Calculated properties

We ran DFT (PBEsol) on Al4P3N (P-43m) and found that its calculated Vickers hardness (empirical relation) is 8.290 GPa, its longitudinal sound speed in the polycrystalline material is 8.306 km s⁻¹, its shear sound speed (polycrystalline) is 4.622 km s⁻¹ and its Debye temperature from elastic wave velocities is 591.9 K.
We ran PBE+D3(BJ) on the (11-20) surface plane of CaGe2 (P6_3mc) (film 8.0 angstroms in thickness) (remark: doubtful: it includes the strain energy of another functional's geometry) and found that its E_surf is 1.07 J/m2.
We ran DFT (PBEsol) on C2Ge2Si (Cm) and found that its DOS within ~0.4 eV of E_F is 0.125 states/eV per atom.
When the (11-20) surface plane of AlBGaSb3 (P3m1) (film 4.1 angstroms in thickness) is calculated with DFT (PBEsol), the computed electronic band gap is 1.21 eV.
We ran DFT (PBEsol) on a neutral Si vacancy (next to 1 Ge and 3 Si) in GeSi3 (P3m1) (72-atom cell, Si-rich) (remark: doubtful) and found that its E_f is 2.87 eV.
We ran DFT (PBEsol) on Ge2O8SiSn (Imm2) and found that its mean high-frequency relative permittivity is 4.247 and its orientationally averaged refractive index in the long-wavelength limit is 2.061.
We ran r²SCAN+D3(BJ) on ordered Sc0.5In0.5N (R-3m) and found that its V/N is 11.9 Å^3/atom.
When the (110) surface plane of O4RhTa (I4_1md) (film 7.1 angstroms in thickness) is calculated with BLYP, the E_vac − E_CBM is 6.01 eV.
When Al3As4Bi2Ga3 (Cm) is calculated with r²SCAN+rVV10, the computed largest gap near E_F is 0.305 eV and the computed electronic gap between occupied and empty levels is 0.305 eV.
When a neutral Ga-site vacancy in CuGa2LiS4 (I-42m) (32-atom host supercell) is calculated with DFT (LDA) (remark: doubtful), the total magnetic moment per cell is 0.443 μ_B and the maximum spin magnetic moment on a single atom is 0.044 μ_B.
When a (001) film of CoFe (about 8 Å thick ({110} on the underlying cubic axes), with Ru for the outermost Fe) is calculated with AM05, the work function φ is 5.25 eV.
We ran DFT (PBEsol) on the (11-20) surface of RuNiSi4 (R-3m) (3.9 Å film) and found that its mean nearest-neighbor separation is 2.325 Å, its film thickness t from the outermost nuclear positions is 2.142 Å and its minimum interatomic distance is 2.319 Å.
When a neutral Si self-interstitial in Co3NiSi8 (I4/mmm) (24-atom host supercell) is calculated with DFT (PBEsol), the maximum host-atom displacement is 1.973 Å.
When Ge substituting for Al (site 1 of 2) in ScInAl2S6 (R3) (1 in 8) is calculated with PET-OMat-S (machine-learned potential), the substitution energy E_sub is 2.38 eV.
We ran DFT (PBE) on a neutral Al-site vacancy (site 1 of 3) in Al3InO8Zn2 (P1) (28-atom simulation cell, with respect to the elemental phases) and found that its E_f is 11.03 eV.
We ran DFT (LDA) on the (100) surface plane of Al4CuIr (I422) (film 12.1 angstroms in thickness) and found that its DOS within ~0.2 eV of E_F is 0.408 states/eV per atom.